Calculated properties

PBEsol + Boltzmann transport with a constant mean free path predicts that Zr5Pt3 [P63/mcm, hexagonal] (r²SCAN geometry) (remark: not checked against measurements) has an orbital MR (B ⊥ I, Bλ = 100 T nm, three-axis average) of 5.1 %, an orbital MR (B ⊥ I, Bλ = 1000 T nm, three-axis average) of 85 %, a longitudinal orbital magnetoresistance Δρ/ρ at Bℓ = 100 T nm, averaged over three axes of 2.5 % and a longitudinal orbital magnetoresistance Δρ/ρ at Bℓ = 1000 T nm, averaged over three axes of 28 %.
r²SCAN+rVV10 gives the reaction OH(surface) + 1/2 F2(g) → F(surface) + 1/2 O2(g) + 1/2 H2(g) on hydroxyl-covered β-Ga2O3(010) (5.8 bridging and 5.8 terminal OH/nm²) after OH-to-F ligand exchange at 2.9 sites/nm² (lateral cell area of 1.37 nm²) (remark: not checked against measurements) an avg. reaction energy, zero to current coverage of -0.74 eV.
a mean-field microkinetic model on r²SCAN+rVV10//rev-vdW-DF2 (worse than guessing on published processes) predicts that thermal ALD of RuAl on Al-terminated RuAl(100) from RuCp2, then AlH(CH3)2 (doses: 10 Pa for 2 s then 100 Pa for 10 s, with 5 s purges) (remark: this model missed its lab check; the model has no sink for the precursor's carbon, so any that stays limits growth; no growth of RuAl, with solid C favoured; that may be false, as this functional puts deposition too far uphill) has a net growth per cycle (GPC) of Al at 200 °C of 0.00 atoms/nm² and a net growth per cycle (GPC) of Ru at 200 °C of 0.00 atoms/nm².
PBE0-D3(BJ)//ωB97X-D3(BJ) gives the gas-phase dissociation SeMe(NHMe) → Se(NHMe) + CH3 (remark: not checked against measurements) a BDE(0 K) of 2.22 eV.
r²SCAN predicts that a Ga atom (bonded to 5 O; 2.39 Å from the defect) at interstitial H (charge -1; as a hydroxyl; nearest metals Ga at 2.4 Å, Zn at 2.5 Å, In at 3.1 Å, Ga at 3.4 Å and Zn at 3.7 Å) in amorphous In-Ga-Zn oxide (In:Ga:Zn = 1:3:2) (remark: such values missed their lab check; a learned potential made the glass; it may ionize in a larger cell; metals trap two of the electrons, and in HSE06 such forms are almost never as stable as charge +1) has a ⁷¹Ga quadrupolar coupling constant C_Q of 17.6 MHz and an electric-field-gradient (EFG) asymmetry η of 0.85.
transition-state theory on ωB97M-V//r²SCAN+rVV10 predicts that the reaction SiH2Cl2(g) → SiH2Cl* + Cl* (dissociative adsorption; SiH2Cl goes to the Ge atom and Cl to the Si atom) at the two atoms of one dimer (bare Si and bare Ge) on 2×1-reconstructed Si(001), otherwise H-terminated (2.36 nm² slab cell) (remark: r2SCAN+rVV10 missed its lab check on barriers) has a log k (base 10, s⁻¹) referenced to the adsorbed state, T = 800 °C of 10.8 and a log k (base 10, s⁻¹) referenced to the adsorbed state, T = 1000 °C of 11.0.
r²SCAN + a Boltzmann size-effect model gives B1 ZrN (single-crystalline, (001) top surface, in-plane current with I ⟂ [110], specularity parameter p = 0 at all surfaces) (remark: not checked against measurements; its bulk resistivity comes from a calculation that missed its lab check; the phonons aren't converged) a resistivity of a 5 nm wide square wire at 295 K of 27.3 μΩ-cm, a resistivity of a 10 nm wide square wire at 295 K of 20.4 μΩ-cm and a resistivity of a 20 nm wide square wire at 295 K of 17.1 μΩ-cm.
LAK on r²SCAN geometries gives a Zn atom (bonded to 4 O and 1 H; to 4 O without the defect; 1.87 Å from the defect) at interstitial H (charge -1; as H on metal; nearest metals In at 1.8 Å, Zn at 1.9 Å, In at 2.3 Å, Ga at 2.5 Å and Zn at 3.4 Å) in amorphous indium gallium zinc oxide with an atomic ratio of In:Ga:Zn = 5:1:3 (remark: such values missed their lab check; a learned potential made the glass; usually not the lowest form at this charge; the sign means little, as η is near 1) a ⁶⁷Zn NQCC (C_Q) of -13.0 MHz.
HSE predicts that Sn migration by the interstitial mechanism in 3C-SiC [F-43m] (path: the lowest for long-range travel, charge +4) (remark: a rival form or path lies close; not checked against measurements) has a lowest principal value of the elastic dipole difference, saddle point minus orientation-averaged ground state (positive = expansive) of -9.5 eV, a middle principal value of the elastic dipole difference between the transition state and the orientational average of the ground state, positive for expansion of -2.8 eV and a maximum eigenvalue of the elastic dipole difference P_saddle − ⟨P_gs⟩, with ⟨ ⟩ the average over orientations (positive = expansive) of 20.4 eV.
ωB97M-V/SMD//B3LYP-D4 with no outer waters predicts that the aqueous species Ga(C2H4N4)(OH)(H2O)4²⁺ (octahedral, singlet, ligand bound by 1 ring N, protonated at ring N; ligand, in any protonation state: 3-amino-1,2,4-triazole) has an E(HOMO) of -9.262 eV, a lowest unoccupied molecular orbital (LUMO) energy (state may be diffuse) of 0.304 eV, a solvation energy from a continuum solvent model of -855.7 kJ mol⁻¹ and a magnitude of the dipole moment with the center of mass as origin of 5.90 D.
ωB97M-V//r²SCAN+rVV10 predicts that the reaction Mo(CO)6 → Mo(CO)5* + CO at a full inhibitor layer of acetic acid (bound by AcOH + NH2* → C2H3O2* + NH3; 4.3 per nm²) on a-Si3N4 surface bearing 4.3 NH2 groups and 4.3 NH groups per nm² (lateral cell area: 1.16 nm²) (remark: not checked against measurements; its edge-sharing tetrahedra may be unusually reactive; one patch of a glass that a learned potential made; the slab has a lower form) has a transition-state energy relative to the separated reactants of 1.12 eV, an energy barrier with respect to the adsorbed state of 1.80 eV, a transition-state destabilization by the inhibitor (positive if raised), inhibited minus uninhibited surface at their respective best sites of 0.55 eV, a reaction energy to the adsorbed products, relative to the separated reactants of 0.45 eV and a reaction energy to the fully separated products, referenced to the separated reactants of 0.63 eV.
rev-vdW-DF2 gives the reaction SiF3* → SiF2* + F* on W(110) a fluorine-silicon distance in the activated complex (bond being broken) of 2.50 Å, a transition-state imaginary-mode wavenumber with immobile slab atoms, sign dropped of 127 cm⁻¹, a net atomic Bader charges summed over the adsorbate in the transition state of -0.90 e and a ZPE(TS) − ZPE(reactant state) of -0.03 eV.
PBE0-D3(BJ)//ωB97X-D3(BJ) gives TiCl4 + SiH2 → Ti(SiH2Cl)Cl3 (insertion, gas phase) (remark: the same calculation in ωB97M-V missed its lab check on transition metals' reaction enthalpies) an enthalpy of reaction at 298 K of -174.0 kJ mol⁻¹.
r²SCAN + Landauer transport predicts that the all-bcc Mo(110)/Ta(110)/Mo(110) junction with 7 atomic layers of Ta (bottom-up layer order, up to 3.1% applied strain, close-packed rows parallel) (remark: this method missed its lab check on sharp joins of pure metals; an idealized interface) has a resistance-area product of 0.791 fΩ m², an average probability of electron reflection of 47.1 % and a Landauer conductance per unit area of 0.5957 ×10¹⁵ S/m².
rev-vdW-DF2 predicts that atomic F on the Si-terminated C54-TiSi2(111) surface (axes a < b < c, 1.5 F atoms/nm², most stable site) (remark: the clean surface is partly reconstructed) has a F height above the topmost atoms of the clean surface of 1.84 Å, a minimum F–Si interatomic distance of 1.65 Å and a Bader charge on F of -0.85 e.
a collision-limit estimate on ωB97M-V//PBE0-D3(BJ) predicts that the gas-phase reaction Si(OMe)3(hfac) → Si(OMe)3 + hfac (hfac: hexafluoroacetylacetonato) (remark: not checked against measurements) has a log₁₀ of the upper-bound high-pressure-limit rate coefficient in s⁻¹ at 200 °C of -31.0, a log₁₀ of the upper-bound high-pressure-limit rate coefficient in s⁻¹ at 300 °C of -21.9 and a log₁₀ of the upper-bound high-pressure-limit rate coefficient in s⁻¹ at 400 °C of -15.5.
HSE06 on r²SCAN+rVV10 geometries gives a freestanding (111)-oriented HfO2 thin film 2 cation layers thick, cut from the ferroelectric orthorhombic Pca2_1 phase (spontaneous polarization along c, positive termination takes up 1 OH⁻ and negative termination 1 H⁺, both per 45 Å²) (remark: not checked against measurements; sensitive to the arrangement of H) a vacuum-level shift on going from the negatively to the positively polarised face of 0.83 eV and an IP − IP_bare (each from the bulk valence band edge and averaged over both faces) of -0.36 eV.
binary-encounter-Bethe (BEB) theory on Hartree-Fock orbitals with an ωB97M-V threshold predicts that gaseous InMe2Ph (name: dimethyl(phenyl)indium) (remark: not checked against measurements) has a total electron impact ionisation cross-section at 10 eV of 0.451 Å², a total electron impact ionisation cross-section at 12 eV of 1.76 Å², a total electron impact ionisation cross-section at 15 eV of 3.94 Å², a total electron impact ionisation cross-section at 20 eV of 8.81 Å², a total electron impact ionisation cross-section at 30 eV of 15.7 Å² and a total electron impact ionisation cross-section at 50 eV of 21.5 Å².
r²SCAN ΔSCF on r²SCAN+rVV10 geometries gives a surface Co atom (bonded to 7 Si, and to Cl and Ti of the adsorbate; 0.4 Å below the adsorbate-free surface's top heavy atom) beside reacted TiCl4 (split into Cl3Ti (on Co and Si) and Cl (on Co and Si)) on adsorbate-free (111) surface of CoSi2 with Si/Co/Si as its top three atomic layers (surface coverage 0.91 nm⁻²) (remark: its lab check passed, but had no case like this; its calibration, in a metal, may not carry over; other products may be lower) a Co 2p3/2 core-level binding energy (CLBE, Fermi-level reference, aligned to one measured peak) of 778.45 eV.
r²SCAN+rVV10//rev-vdW-DF2 gives NiI adsorbed on Ni/Si-terminated NiSi(010) (axes b < a < c) (remark: the same calculation in rev-vdW-DF2 missed its lab check) an energy of formation from Ni(s), HI(g) and H2(g) of -2.32 eV.
transition-state theory on r²SCAN+rVV10 gives bis(ethylcyclopentadienyl)ruthenium adsorbed on a full inhibitor layer of acetic acid (bound by AcOH + OH* → C2H3O2* + H2O; 5.6 per nm²), less one molecule per cell, on Cu2O(100) surface bearing 5.6 bridging OH groups per nm², representing the native oxide of copper (at a gas pressure of 10 Pa, in a 1.43 nm² simulation cell) (remark: not checked against measurements; with estimated vibrations) a log10 θ_eq of the intact molecule at 250 °C, neglecting reactions of -8.1.
PBEsol + Boltzmann transport with a constant mean free path predicts that Chevrel phase LiMo6Se8 [R-3, rhombohedral] (r²SCAN geometry) (remark: the same calculation in r2SCAN missed its lab check; the mean Hall coefficient's sign depends on the scattering that is assumed) has a n_H(295 K) from the magnitude of the mean Hall coefficient of 3.51 ×10²² cm⁻³ and a Hall mobility μ_H at 295 K per nanometer of mean free path of 0.425 cm2/V·s.
r²SCAN+rVV10 gives Sb_Sn in free-standing puckered monolayer SnSe (remark: not checked against measurements) a neutral-defect formation energy with μ_Sb from solid Sb and μ_Sn from α-Sn of 1.33 eV.
PBE0-D3(BJ)//ωB97X-D3(BJ) gives gaseous CClBr2I (name: dibromochloroiodomethane) (remark: not checked against measurements; the ion is at best metastable) an adiabatic ionization energy (rearranged cation) of 9.35 eV.